Calculated properties

Crystal & Space group & Case & Method & Density of states within about 0.4 eV of the Fermi energy [states/eV per atom] \\
\hline
TiNi2Si2 & I4/mmm, #139 & neutral C(i) center, 25-atom simulation cell & HSE06 & 0.404 \\